First-principles data

PBEsol+SOC gives Fe2Co [Cmmm] a net spin moment of 2.27 μ_B/atom.
BLYP predicts that Sr₂PtAu₃ [R-3m] has a calculated VBM–CBM gap of 0.00 eV.
r²SCAN+D3(BJ)-ATM+SOC gives Cu₂SiS₂Te [Imm2] (at 12 GPa) a calculated VBM–CBM gap of 0.89 eV.
HSE06 gives double perovskite Ba₂ScTaO₆ a formation energy from the elements of -3.36 eV atom⁻¹.
SCAN+rVV10 predicts that Cu2ZnSiS2Se2 [Fmm2] (remark: doubtful: it includes the strain energy of another functional's geometry) has a formation energy from the elements of -0.56 eV atom⁻¹.
PBEsol predicts that Ta₂Ti₂GeSi [P4mm] has a D(E) averaged from about 0.2 eV below to about 0.2 eV above EF of 0.563 states/eV per atom.
mTASK predicts that MgZnSi2As4 [Pc] has a harmonic average of the effective mass of holes over crystal directions of 0.347 mₑ.
HSE06 gives Sc₂ZrIn [Pmm2] a D(E) averaged from about 0.2 eV below to about 0.2 eV above EF of 0.469 states/eV per atom and an average Fermi velocity of 3.350 10⁵ m/s.
LDA gives AgZn2GaTe4 [I-42m] a formation energy from the elements of -0.20 eV atom⁻¹.
PBEsol predicts that CaO₃ [Aea2] has a lowest q = 0 optical phonon frequency ν_opt (minus sign if imaginary) of 89.90 cm^-1, a one-third of the trace of the high-frequency dielectric tensor of 3.300 and a long-wavelength index of refraction (isotropic average) of 1.817.
PET-MAD-S 1.6 (machine-learned potential) gives Mg₄BiSbN₆ [Cm] a Debye temperature from elastic constants of 475.9 K.
HSE12s predicts that InGa₄Sb₅ [R3m] (at 4.5 GPa) has a calculated VBM–CBM gap of 0.86 eV.
HSE06 predicts that BaScAl [P4/nmm] has a bulk modulus B0 of 31 GPa.
SevenNet-0+D3(BJ) (machine-learned potential) predicts that SrMg5P4 [P-3m1] has an isotropic shear modulus μ (Hill approximation) of 29.96 GPa, an aggregate Young's modulus Y (VRH) of 77.68 GPa, a C11 of 104.1 GPa, a C12 of 50.14 GPa, a C13 of 41.83 GPa and a C33 of 98.07 GPa.
vdW-DF predicts that Al₃TiRh₄ [P4/mmm] (remark: doubtful: it includes the strain energy of another functional's geometry) has a formation energy from the elements of -0.99 eV atom⁻¹.
HSE06 predicts that LaSc2InN [P4/mmm] has a calculated VBM–CBM gap of 0.00 eV.
PBEsol predicts that In₄GaP₄Bi [Imm2] has a bulk modulus B0 of 60 GPa.
MACE-MPA-0 (machine-learned potential) predicts that Cu₂Pt₃ [P-3m1] has a C44 of 28.96 GPa, a Poisson's ratio (Voigt–Reuss–Hill average) of 0.440, a polycrystalline longitudinal elastic wave velocity vl of 3.447 km s⁻¹, a vt (polycrystal) of 1.131 km s⁻¹ and a Debye temperature from elastic constants of 154.1 K.
PET-MAD-S 1.6 (machine-learned potential) gives InGaSn₂ [P4/mmm] an average volume per atom of 24.6 Å³ per atom.
r²SCAN+rVV10 gives Sr₃CuAg₂As₃ [R32] a D(E) averaged from about 0.2 eV below to about 0.2 eV above EF of 0.138 states/eV per atom.
MACE-MPA-0 (machine-learned potential) gives KHg₂GaTe₄ [I-42m] a formation energy from the elements of -0.40 eV atom⁻¹.
r2SCAN gives GeSi13 [R3m] a harmonic average of the effective mass of holes over crystal directions of 0.217 mₑ.
PBEsol+D3(BJ)+U gives SrZn₂GaSi [I4mm] an average volume per atom of 18.2 Å³ per atom.
r2SCAN predicts that Ta₂Si (ditantalum silicide) [P6₃/mmc] has a D(E) averaged from about 0.2 eV below to about 0.2 eV above EF of 0.684 states/eV per atom, a Drude plasma energy ħω_p averaged over directions of 5.104 eV, an ab-plane unscreened plasma frequency of 5.028 eV, an unscreened plasma frequency along c of 5.253 eV, a direction-averaged ρλ of 9.728 10⁻¹⁶ Ω m² and an in-plane ρλ product of 9.349 10⁻¹⁶ Ω m².